Simulation summary

[r²SCAN] PtFeHf2Sb2 [I-42d, no. 122] (remark: without LO-TO splitting): ω_max(Γ) = 262 1/cm
[GGA-PBEsol] ZnHgMg2S4 [I-42m, no. 121] (remark: without LO-TO splitting): ω_max(Γ) = 346 1/cm
[MACE-MPA-0 (machine-learned potential)] GdSr2O4 [Pbam, no. 55] (remark: without LO-TO splitting): ω_max(Γ) = 441 1/cm
[PET-MAD-S 1.6 (machine-learned potential)] AlMg2NaS4 [I-42m, no. 121] (remark: without LO-TO splitting): ω_max(Γ) = 433 1/cm
[GGA-PBEsol] CoFeTaTi [F-43m, no. 216] (remark: without LO-TO splitting): ω_max(Γ) = 257 1/cm
[GGA-PBEsol] Sn2NiAuPd [P3m1, no. 156] (remark: without LO-TO splitting): ω_max(Γ) = 221 1/cm
[MACE-MPA-0 (machine-learned potential)] Al3Ru4W [I4/mmm, no. 139] (remark: without LO-TO splitting): ω_max(Γ) = 330 1/cm
[PET-OMat-S (machine-learned potential)] CuAu4 [I4/m, no. 87] (remark: without LO-TO splitting): ω_max(Γ) = 139 1/cm
[GGA-PBEsol] RhMn5 [P-62m, no. 189] (remark: without LO-TO splitting): ω_max(Γ) = 281 1/cm
[PET-OMat-S (machine-learned potential)] TiZr2HfN4 [P4mm, no. 99] (remark: without LO-TO splitting): ω_max(Γ) = 593 1/cm
[MACE-MPA-0 (machine-learned potential)] Nb3HfCN2 [Imm2, no. 44] (remark: without LO-TO splitting): ω_max(Γ) = 558 1/cm
[PET-OMAD-S (machine-learned potential)] B2NP [Pmc2_1, no. 26] (remark: without LO-TO splitting): ω_max(Γ) = 911 1/cm